CoMg2Zn3 (#166) was studied in DFT-PBEsol, where its min. optical phonon freq. at Γ (imag. as negative) equals 92.57 cm⁻¹.